The band of the symmetric C-H stretch of CH3 bonded to Si (2 modes per cell) at the reacting site after the step O-H* + SiMe3(OMe) → O-SiMe2(OMe)* + CH4 on α-cristobalite SiO2(101) with 4.9 single silanols per nm² (1.6 nm² cell) was studied in PBEsol (remark: not checked against measurements; the product may have lower forms; rough, from few k-points), where its IR band intensity per simulation cell (sum over both field directions parallel to the surface) equals 5.6 km/mol.